Calculated properties

[r2SCAN] LaCoGe in P4/nmm: average QTAIM charge of La = 1.29 e, average QTAIM charge of Co = -0.27 e, average QTAIM charge of Ge = -1.02 e
[r2SCAN] Sr2Pt4AuSi3 in P-4m2: E_f = -0.85 eV per atom